According to DFT (PBE), the (010) surface of MoW₅ intermetallic (space group Cmmm, orthorhombic) (6.7 Å thick film) has a specific surface energy of 3.31 J/m2. At the DFT (PBE) level, a neutral Li interstitial in rutile SnO2 (space group P42/mnm) (24-atom cell) shows a calculated max. energy gap near E_F of 1.001 eV and a calculated occupied-unoccupied gap of 0.000 eV. When undoped SnO2 (tetragonal, P42/mnm) is measured, the band gap is 3.6 eV. According to DFT (PBEsol), the point defect Ag_Pd in fcc palladium (doped with 3.7% silver) (remark: doubtful) has a mean density of states in a window of roughly ±0.4 eV centred on E_F of 1.508 states/eV per atom. According to DFT (PBEsol), the neutral point defect Se_Mg in a sheet of MgNSe₃ (supercell of 30 atoms) has a thickness d from the bottommost to the topmost atom of 3.548 Å, a mean radial displacement of the defect's first coordination shell (positive outward) of 0.096 Å and a largest host-atom relaxation distance of 0.224 Å.